Simulation summary

atomic C on O-precovered Ru(0001) (3.9 O/nm²) (1.02 nm² cell) was studied in rev-vdW-DF2, where its shortest bond from adsorbate C to surface Ru equals 1.92 Å.